DFT results

1. La2Ag2O2TeSe in P4mm, La vacancy, site 1a at 0 0 0.36: r²SCAN with HSE06 band edges transition level above valence band (0/-1) 0.03 eV, transition level below conduction band (0/-1) 2.02 eV, transition level above valence band (-1/-2) 0.10 eV, transition level below conduction band (-1/-2) 1.95 eV, transition level above valence band (-2/-3) 0.22 eV, transition level below conduction band (-2/-3) 1.83 eV
2. calcium metagermanate wollastonite, N(O) defect, site 2i at 0.26 0.32 0.27: r²SCAN with HSE06 band edges (remark: further charges may be stable) unpaired electrons (charge +3) 0.00, unpaired electrons (charge +2) 1, unpaired electrons (charge 0) 1, unpaired electrons (charge -1) 0.00
3. CaNb2O6 (calcium metaniobate) in #12, (10-1) surface, O-terminated, with O and NbO beneath: r2SCAN outer atoms move out from slab middle (O) -0.04 Å
4. Ti2IrS6 in #12: r²SCAN+rVV10 exfoliation energy 20.9 meV/Å², exfoliation energy 67 meV/atom, exfoliation energy from a better stacking 21.9 meV/Å², layer states at Fermi level 0.28 per eV per atom, layer work function 6.18 eV
5. Ca3SnS4 (110) in #123, Ca3SnS4-terminated, with Ca3SnS4 beneath: r2SCAN calculated gap at face 0.55 eV
6. Th2Ge (110) in #140, Th-terminated, with 2 Ge beneath: r2SCAN work function 2.89 eV
7. alpha-alumina in #167, Cl(O)–Ca(Al): r2SCAN binding energy (positive if they attract) (Ca_Al(+1) + Cl_O(+1) → Ca_Al–Cl_O(+2)) 0.49 eV, binding energy (positive if they attract) (Ca_Al(0) + Cl_O(+1) → Ca_Al–Cl_O(+1)) 0.85 eV, binding energy (positive if they attract) (Ca_Al(-1) + Cl_O(+1) → Ca_Al–Cl_O(0)) 1.05 eV
8. IrSiS in #14, Br(S) defect, in the growth that favours it most: r²SCAN with HSE06 band edges (remark: further charges may be stable) formation energy with Fermi level in mid gap 2.02 eV
9. Ag2Ga2SeS3 in C2, F on S's site, site 4c at 0.25 0.23 0.29, in the growth that favours it most: r²SCAN with HSE06 band edges formation energy with Fermi level at valence band top (charge +1) 0.11 eV, formation energy with Fermi level at valence band top (charge 0) 1.99 eV, formation energy with Fermi level at valence band top (charge -1) 3.23 eV
10. CuPt-ordered In2AsP, V(In) defect, site 3a at 0 0 0: HSE06 transition level above valence band (+1/0) 0.83 eV, transition level below conduction band (+1/0) 0.00 eV
11. Sr2BiV3O11 in #2, N(O) defect, site 2i at 0.47 0.66 0.41: r²SCAN with HSE06 band edges unpaired electrons (charge +3) 0.00, unpaired electrons (charge +2) 1, unpaired electrons (charge +1) 0.00, unpaired electrons (charge -1) 0.00
12. chalcopyrite MgSnP2, H(i) defect: r²SCAN with HSE06 band edges zero phonon line (hole capture at charge -1) 1.20 eV, relaxation energy (hole capture at charge -1) 0.90 eV